DFT results

Formula  Symmetry  Case  Functional  Remark  Result
gaseous [Ag(NEt2)]2  -  -  PBE0-D3(BJ)  -  dipole moment 0.01 D; energy of the highest occupied molecular orbital -5.36 eV; theoretical HOMO-LUMO energy gap 3.80 eV; zero-point vibrational energy 723.4 kJ/mol; entropy at 298 K and standard pressure 555 J/(mol K); harmonic IR peak position of the most intense band 2935 cm-1
hexagonal VSi2  P6_222  free-standing (0001) slab, 0.21 nm thick,, 1 ML, T = 300 K, I ∥ [11-20]  RPBE on rescaled r2SCAN geometries  not checked against measurements  ballistic conductance per unit width at E − E_F = -0.2 eV 4.69 G₀/nm; ballistic conductance per unit width at E − E_F = -0.1 eV 3.73 G₀/nm; ballistic conductance per unit width at E − E_F = +0.1 eV 3.27 G₀/nm; ballistic conductance per unit width at E − E_F = +0.2 eV 3.44 G₀/nm
hydroxylated anatase TiO2(001) at a terminal OH coverage of 4.7 nm⁻²  -  Ti atom (in Cl3Ti; bonded to 3 Cl, and to 2 O of the surface) of the adsorbed product of the step O-H* + TiCl4 → O-TiCl3* + HCl, surface coverage 0.78 nm⁻²  PBEsol ΔSCF on r2SCAN+rVV10 geometries  not checked against measurements; the real surface's full reconstruction is left out; the product may have lower forms; less sure, as electrons probably drifted into a level that the hole pulls down; less sure for a transition metal in a compound  Ti 2p3/2 XPS peak shift in binding energy, referenced to Ti with 4 bonded Cl neighbours in TiCl4 vapour -1.62 eV
breaking of the Si-O bond in a cluster model of SiO2, Si(OSiH3)(OH)2-OSiH3, by H3PO4 with H3O⁺ participation in the aqueous phase  -  extra explicit H2O: 3, etchant: 1 mol/L, preassociated, mechanism: associative  LC-ωPBE-D3(BJ)/SMD//B3LYP-D4  this method missed its lab check; in ωB97M-V/SMD it lies below a neighboring minimum, so is no barrier from that side  ΔG‡ for Si-O bond cleavage via TS3 measured from the separated reactants at 25 °C 63.6 kJ/mol
B2 OsAl  -  -  r²SCAN  not checked against measurements  spin-summed Fermi surface area 54.7 Å⁻²; Fermi velocity averaged over the Fermi surface 8.44 ×10⁵ m/s; density of states at the Fermi level 0.621 states/(eV atom)
tetragonal ZrCuSiAs  P4/nmm  cell and coordinates from the r²SCAN meta-GGA  r2SCAN + Boltzmann transport with a constant mean free path  this method missed its lab check; a component's sign depends on the scattering that is assumed; the bands' parts of the mean Hall coefficient nearly cancel, so unequal scattering could change even its sign; so anisotropic that a polycrystal's value can lie far from the mean  ordinary Hall effect (OHE) coefficient in a weak a-axis magnetic field at 295 K (negative for electrons) -9.64 ×10⁻¹⁰ m³/C; ordinary Hall coefficient R_0 in the low-field limit (T = 295 K, H ∥ c, negative for electrons) -0.929 ×10⁻¹⁰ m³/C; direction-averaged ordinary low-field Hall coefficient R_H at 295 K (negative for electrons) -6.74 ×10⁻¹⁰ m³/C
substitutional fluorine impurity (F_O) in amorphous In-Ga-Zn-O of composition In:Ga:Zn = 2:1:2  -  3-fold O site, pre-defect distances 1.82/1.85 Å to Ga and 1.98 Å to Zn  HISS  a learned potential made the glass; not checked against measurements; one site in one model; includes a lasting rearrangement of the glass  (+/-) transition level below the conduction band -0.53 eV
Ge  -  H–vacancy defect pair (H_i–V_Ge), μ_tot(q = -2) = 1 μB, μ_tot(q = -3) = 0 μB  HISS  the carrier changes its orbital on the way; from an extrapolated curve; such barriers missed their lab check, and real ones can be far lower  classical hole capture barrier at charge -3 from the configuration coordinate diagram 0.79 eV
oxygen vacancy in amorphous indium–gallium–zinc oxide (In:Ga:Zn atomic ratio 3:2:1)  -  mean over 4 sites with 2 In + 1 Ga + 1 Zn around the O site, Fermi level at the conduction band minimum, against ½O2  HSE  a learned potential made the glass; not checked against measurements  E_form, charge state +2 2.93 eV
an isolated pair of neutral Cr and Fe atoms  -  lowest electronic state found, classical scattering by the repulsive part of the potential, Fe striking Cr at rest, by laboratory energy  scalar-relativistic r2SCAN  not checked against measurements  nuclear stopping cross section per target atom at a projectile energy of 207 eV 293 eV Å²; nuclear stopping cross section per target atom at a projectile energy of 622 eV 556 eV Å²; nuclear stopping cross section per target atom at a projectile energy of 2074 eV 1030 eV Å²; nuclear stopping cross section per target atom at a projectile energy of 6222 eV 1620 eV Å²
gaseous TiCl3  -  name: titanium trichloride  ωB97X-D3(BJ)  -  harm. freq. (mode 1/6, ascending) 86 cm-1; harm. freq. (mode 2/6, ascending) 101 cm-1; harm. freq. (mode 3/6, ascending) 101 cm-1; harm. freq. (mode 4/6, ascending) 376 cm-1; harm. freq. (mode 5/6, ascending) 512 cm-1; harm. freq. (mode 6/6, ascending) 512 cm-1
gaseous WCpH  -  name: (cyclopentadienyl)hydridotungsten  r2SCAN-D4//ωB97X-D3(BJ)  not checked against measurements  vertical ionization potential 6.43 eV; adiabatic ionization energy 6.27 eV; vertical electron affinity EA_v 0.69 eV; electron affinity E(optimized neutral) − E(optimized anion) 0.74 eV; anion VDE 0.72 eV